Computed values

We ran r²SCAN on the C_i–Cl_Mo defect pair in Mo (#229) (pair at 2.39 Å in a cell of 108 lattice sites, no bridging host atoms, 5 Mo in the first shell of C) and found that its relaxation volume change ΔV_rel on pairing is -2.0 Å³, its maximum displacement d_max of the host atoms is 0.29 Å, its Bader charge on C is -1.30 e, its shortest C-Mo interatomic distance is 2.03 Å, its Bader charge on Cl is -0.78 e and its shortest Cl-Mo interatomic distance is 2.36 Å.
When W on Sn's site in rutile SnO2 (P42/mnm) (charge +1, spin 1/2, about D2h symmetry, nucleus: O with 1 W at 1.95 Å and 2 Sn at 2.15 Å, 1.95 Å from the atom with the most spin, mean of 2 alike) is calculated with r2SCAN on HSE06 geometries (remark: sensitive to the k-mesh; in a test radical the isotropic part was over 25% off the all-electron value), the Fermi contact hyperfine coupling a_iso of ¹⁷O is 1.69 MHz and the ¹⁷O anisotropic HFCC A_aniso (A∥ = A_iso + 2A_aniso) is 1.24 MHz.
When a Rh atom occupying a Si lattice site in 3C-SiC (#216) (3C polytype, charge 0, spin 1/2, about C3v symmetry, nucleus: Rh with 4 C at 1.99 to 2.03 Å, part of the defect and with the most spin) is calculated with r2SCAN on HSE06 geometries, the atomic spin population (Voronoi partitioning) is 0.252 electrons.
We ran r2SCAN+rVV10 with PBEsol's Born charges and ε∞ on a (110) superlattice of perovskite BaTiO3 and BaZrO3 (2 and 2 cation planes in turn, stress-free, space group Pma2, pseudocubic axes a ≤ b, single domain at 0 K and fixed strain) (remark: this method missed its lab check; the cell is polar, so this may be a frozen ferroelectric's response) and found that its finite-field dielectric constant along the stacking direction between ±1 MV/cm is 73.1, its field-induced out-of-plane polarization at 1 MV/cm is 6.38 μC/cm² and its dielectric energy density under a field of 1 MV/cm applied normal to the layers is 3.13 J/cm³.
When a B atom occupying a Sr lattice site in ferroelectric SrBi₂Ta₂O₉ is calculated with r2SCAN with HSE06 band edges + a hydrogenic model with r2SCAN's band mass (remark: the host's gap is unsure; this method missed its lab check), the E(+1/0) - E_VBM is 3.77 eV and the donor ionization energy (+1/0) is 0.00 eV.
When a C atom (in C6H19AlN3; bonded to 3 H and N; C-N 1.48 Å; one of 2 alike) of reacted Al(NMe2)3 (turned into C6H19AlN3 (with H from the slab, on O)) on Si(100)-(2×1) with every dimer capped by one OH and one H, the OH groups aligned on one side of the row (adsorbed at a surface density of 0.85 × 10¹⁴ per cm²) is calculated with HSE06 ΔSCF on r2SCAN+rVV10 geometries (remark: not checked against measurements; the surface is metastable, as it has a lower form; other products may be lower), the Eb(C 1s) − Eb(1s of C bonded to 3 H and N in gaseous Al(NMe2)3) is 0.14 eV.
When V at the Mo(110)/α-quartz SiO₂(0001) coincidence interface with O-terminated SiO₂ (solute coverage 1 atom per 1.19 nm², 17:6 coincidence cell, 4.7° rotation, SiO₂ strained -0.9% and -4.3%) is calculated with GGA-PBEsol (remark: not checked against measurements; an idealized interface, with no sites tried inside the SiO2; the partner has distorted), the min E_seg vs. substitutional solute in bulk Mo (E_seg < 0: segregation favored) is -0.55 eV.
We ran r²SCAN on Ti diffusion via vacancies in ZrSi₂ (#63) (on Zr's site, paired with a Zr vacancy, axes c < a < b) and found that its Q_Bader(Ti), lowest-energy state is 1.30 e, its Ti magnetic moment in the lowest-energy configuration is 0 Bohr magnetons, its relaxation volume Ω_rel of the lowest-energy state is -15.7 Å³ and its d_min(Ti-Si) in the lowest-energy configuration is 2.59 Å.
We ran PBEsol on r2SCAN geometries on dissolved Mo in HfC (Fm-3m) (rich limits set by the pure elements or spontaneous vacancies, ignoring other compounds) (remark: the same calculation in r2SCAN missed its lab check; this route is in doubt) and found that its equilibrium Ea for Hf-vacancy-assisted diffusion from the ground-state site, Hf-rich is 13.32 eV and its equilibrium Ea for Hf-vacancy-assisted diffusion from the ground-state site, C-rich is 12.10 eV.
When a Lu atom occupying a Hf lattice site adjacent to a Si atom occupying a Hf lattice site in m-HfO₂ (charge 0, spin 1/2, about C1 symmetry, nucleus: O with 3 Hf at 2.05 to 2.12 Å, 2.72 Å from the atom with the most spin) is calculated with r2SCAN on HSE06 geometries (remark: a lower, rearranged state exists), the ¹⁷O quadrupole coupling constant is -0.56 MHz and the atomic spin population (Voronoi partitioning) is 0.018 electrons.
When Br trapped at a vacancy of Ti in TiAl (P4/mmm) (Br next to 4 Ti and 8 Al) is calculated with r²SCAN (remark: run without spin, though r2SCAN would give the crystal moments), the Br LVM energy (lowest of 3 modes, fixed host) is 14 meV, the second-lowest of the three local vibrational mode energies of Br (host atoms fixed) is 16 meV and the highest vibrational mode energy ħω of Br (host atoms fixed) is 16 meV.
We ran GGA-PBEsol on the band of the bend of OH bonded to Si (mixed with the motion of the slab's own bonds; the lower in wavenumber of 2 such; one mode per cell) at the reacting site after the step O-HfBr3* + NH3 → O-HfBr2(NH2)* + HBr (earlier: HfBr4 binds at O-H and loses Br as HBr) on hydroxylated α-cristobalite SiO₂(101) (single silanols, 4.9 OH/nm²) (supercell cross-section 1.6 nm²) (remark: not checked against measurements; another conformer than in r2SCAN+rVV10; the product may have lower forms; less sure, as it couples to atoms that were held) and found that its absolute IR intensity A per cell (E-field perpendicular to the surface) is 87 km/mol.
We ran LAK ΔSCF on r2SCAN geometries on a Ga atom (neighbours O at 1.82, 1.83 and 1.85 Å; H at 1.58 Å; nearest metal Ga at 3.07 Å; 1.58 Å from the defect) at an O vacancy holding one H (charge +1; as H on metal; the missing O was bonded to 3 Ga; nearest metals Ga at 1.9 Å, Ga at 2.0 Å, Ga at 2.1 Å, Ga at 3.0 Å and Ga at 3.5 Å) in amorphous Ga-Zn oxide (Ga:Zn = 5:1) (remark: not checked against measurements; a learned potential made the glass; without the cell's charged background, about 0.2 eV higher per unit of positive charge) and found that its Ga 2p binding energy relative to the average for gallium in the defect-free film is -0.49 eV.
When the entrance-channel complex of the gas-phase Ga(CH₃)₃ + CH₃CH₂OH → Ga(CH₃CH₂O)(CH₃)₂ + CH₄ protolysis (2S+1 = 1) is calculated with PW6B95-D3(BJ)//ωB97X-D3(BJ) (remark: not checked against measurements), the 298 K enthalpy referenced to the isolated reactants is -48.3 kJ mol⁻¹.
When an ordered monolayer of the thiol C4H10S (R-SH → RS* + H*, R = butyl, H* on a surface anion) on bare AlN(10-10) is calculated with BEEF-vdW on rev-vdW-DF2 geometries (remark: this kind of calculation missed its lab check), the most stable coverage by energy per molecule (among 2.59, 3.24 and 4.32) is 3.24 molecules/nm².
We ran BEEF-vdW on rev-vdW-DF2 geometries on an ordered monolayer of C6H6O (R-OH → RO* + H*, R = phenyl, H* on a surface anion) on bare GeO₂(110) in the rutile structure (3.74 molecules/nm², 2 per cell) (remark: this kind of calculation missed its lab check; sensitive to the slab's thickness; such changes were mostly too negative) and found that its ΔΦ (vacuum level shift, no band bending) is -1.28 eV.
We ran r2SCAN+rVV10 on an Al atom (in CH3Al; bonded to C, and to 3 O of the surface) of the adsorbed product of the step O-H* + O-AlMe2* → (O)2AlMe* + CH4 (earlier: AlMe3 monomer binds at O-H and loses Me as CH4) on hydroxyl-covered (0001) face of alpha-Al₂O₃ bearing 15.3 bridged OH groups per square nanometre (adsorbed at a surface density of 0.73 × 10¹⁴ per cm²) (remark: the product may have lower forms) and found that its height along the surface normal, measured from the adsorbate-free slab's topmost heavy atom is 0.7 Å.
We ran rev-vdW-DF2 on the band of the bend of OH bonded to three La (mixed with the bend of OH bonded to Hf and two La; the 3rd highest in wavenumber of 3 such; 6 modes per cell) at the reacting site after the step O-H* + HfCl4 → O-HfCl3* + HCl on hydroxylated hexagonal La2O3(0001), with 10.0 OH per nm² (1.2 nm² cell) (remark: not checked against measurements; one of several forms of this termination; the product may have lower forms; less sure, as it couples to atoms that were held) and found that its absolute IR intensity A per cell (E-field perpendicular to the surface) is 6.2 km/mol.
We ran DD-PBE0 on HSE06 geometries on a B atom occupying a Ga lattice site adjacent to a Fe atom occupying a Ga lattice site in hexagonal GaN (Q = -1, S = 2, ~C1) and found that its net spin magnetization summed over all B sites is 0.00 electrons, its net spin magnetization summed over all Fe sites is 3.60 electrons, its net spin magnetization summed over all Ga sites is 0.08 electrons and its net spin magnetization summed over all N sites is 0.32 electrons.
When a Hf atom (bonded to 6 O at 2.04 to 2.47 Å and 1 H at 2.05 Å; bonded to the added H; 2.9 Å into the monoclinic HfO2(001) from the electrode's outer plane) at interstitial H (1.8 Å into the monoclinic HfO2(001) from the electrode's outer plane) in a stack of Ti₃AlC–monoclinic HfO₂–Ti₃AlC junction with all three layers (001)-oriented is calculated with PBEsol ΔSCF on r2SCAN geometries (remark: atoms' shifts narrowly missed their lab check; one small model of the interface; the stack's own moments are left out; without the defect, a final state screened by an electron from the metal, up to 1 eV under the poorly screened one; a final state screened by an electron from the metal, up to 1 eV under the poorly screened one; the frozen core made Hf's shifts 21% too large in test molecules), the ΔEB(Hf 4f) relative to the same atom in the defect-free system is -0.01 eV, the initial-state contribution to the Hf 4f core-level shift relative to the same atom without the defect is 0.01 eV and the Hf 4f chemical shift due to final-state effects, relative to the same atom in the defect-free system is -0.02 eV.
We ran GGA-PBEsol on Zn_2 cluster on graphene (most stable structure located, not reacted with the substrate) (remark: the same calculation in r2SCAN+rVV10 missed its lab check) and found that its energy gain per atom on clustering of isolated adatoms (positive if clustering is favorable) is 0.06 eV, its single-atom removal energy, referenced to an isolated adatom on the surface is 0.13 eV, its per-atom energy with the bulk metal as zero is 1.47 eV and its Eb = (E_slab + n E_atom − E_cluster/slab)/n is 0.11 eV.
We ran optB88-vdW//rev-vdW-DF2 on the reaction AlH(CH3)2* → Al(CH3)2* + H* on Al/Co-terminated CoAl(110) precovered with 6.6 CO per nm² (0.91 nm² cell) (remark: the same calculation in rev-vdW-DF2 missed its lab check on clean surfaces' barriers; only an estimate, as no saddle converged) and found that its activation energy (Ea) relative to the adsorbed reactant state is 0.22 eV, its activation barrier for the back reaction starting from separately adsorbed products is 0.59 eV, its transition-state energy referenced to the vapour-phase reactant is -1.74 eV and its ETS(covered) − ETS(clean), both relative to the gas phase is 0.70 eV.
When the reaction SiH₂I₂* → SiHI₂* + H* on Si-terminated TaSi₂(101̄2) precovered with 3.9 N(CH₃)₂ per nm² (cell cross-section 1.53 nm^2) is calculated with optB88-vdW//rev-vdW-DF2 (remark: not checked against measurements; an adsorbed state may be short-lived; it may split as it lands; the surface itself rearranges; the layer rearranges into a higher form than its reference, and a lower one may exist), the ΔE of reaction with adsorbates at infinite separation is -0.05 eV.
We ran HSE06 on an N dangling bond (backed by two Si) with Se in place of the N near the interface of Si3N4 on the polar faces of GaN (2.5 Å into the amorphous Si3N4 from interface 2, the N face, (000-1), of GaN against Si3N4) (remark: one site in one model; this method missed its lab check) and found that its 77Se isotropic hyperfine interaction at the main spin-bearing atom, charge state +1 is 228.7 MHz.
We ran r²SCAN on a Cu atom occupying a Zr lattice site in monoclinic ZrO₂ (#14) (net spin moment: 1 μB for charge 0, 0 μB for charge -1) (remark: the spin is unsure; such values missed their lab check) and found that its accepting-mode phonon energy ħΩ for charge state 0, along the 0/-1 configuration coordinate is 32 meV, its Franck–Condon shift dFC in charge state -1, from the geometry of charge state 0 is 1.26 eV, its Huang–Rhys factor for lattice relaxation after the charge-state change 0 → -1, evaluated in charge state -1 is 31, its accepting-mode phonon energy ħΩ for charge state -1, along the 0/-1 configuration coordinate is 36 meV and its luminescence band width at 0 K for capture of an electron by the defect with charge 0 is 0.57 eV.
When a Ni atom occupying a Si lattice site in IrSi (#62) is calculated with r²SCAN (remark: not checked against measurements), the Ni impurity formation energy, referenced to bulk Ni and bulk Si is 2.72 eV.
When gaseous Te(SiMe3) (name: (trimethylsilyl)tellurium) is calculated with binary-encounter-Bethe (BEB) theory on G0W0 levels//ωB97X-D3(BJ) (remark: not checked against measurements), the electron energy at the peak of the ionisation cross section is 60 eV.
We ran r2SCAN ΔSCF on an In atom (neighbours O at 2.15, 2.18, 2.21, 2.24, 2.28 and 2.28 Å; nearest metal Zn at 3.00 Å) in amorphous In-Zn oxide (In:Zn = 1:2) (defect-free, quenched sample 5) (remark: not checked against measurements; a learned potential made the glass) and found that its In 3d binding energy relative to the average for indium in the defect-free film is 0.02 eV.
We ran HISS on an N vacancy with added 2 H near the interface of Si3N4 on Si(001) (3.7 Å into the amorphous Si3N4 from interface 1) (remark: one site in one model; one charge is only metastable; the passivant doesn't stay bonded at the defect; the defect moves or rebonds away from this site; the same calculation in HSE06 missed its lab check) and found that its energy of the +3/+1 charge transition level above the valence-band maximum of silicon is -0.32 eV.
When an O atom (bonded to 1 In and 2 Ga at 1.88 to 2.15 Å) in amorphous indium gallium zinc oxide with an atomic ratio of In:Ga:Zn = 3:1:1 (pristine structure from quench run 6) is calculated with LAK on r2SCAN geometries (remark: such values missed their lab check; a learned potential made the glass; the sign means little, as η is near 1), the nuclear quadrupole coupling constant C_Q of ¹⁷O is -4.39 MHz.
When an O atom (bonded to 2 Ga and 1 Zn; 3.28 Å from the defect) at interstitial H (charge -1; as H on metal; nearest metals In at 1.9 Å, In at 2.1 Å, Zn at 2.7 Å, Zn at 2.9 Å and In at 3.1 Å) in amorphous indium gallium zinc oxide with an atomic ratio of In:Ga:Zn = 5:1:6 is calculated with r²SCAN (remark: such values missed their lab check; a learned potential made the glass; usually not the lowest form at this charge), the nuclear quadrupole coupling constant C_Q of ¹⁷O is 5.40 MHz and the electric field gradient asymmetry parameter is 0.66.
When an In atom (bonded to 6 O; 3.71 Å from the defect) at an O vacancy (charge +2; the missing O was bonded to 2 Ga and 2 Zn; nearest metals Ga at 1.9 Å, Zn at 2.4 Å, Ga at 2.4 Å, Zn at 2.5 Å and Zn at 3.6 Å) in amorphous indium gallium zinc oxide with an atomic ratio of In:Ga:Zn = 2:1:3 is calculated with r²SCAN (remark: such values missed their lab check, which had only other elements; a learned potential made the glass; includes a lasting rearrangement of the glass), the ¹¹⁵In nuclear quadrupole coupling constant (C_Q) is -186 MHz and the electric field gradient asymmetry parameter is 0.47.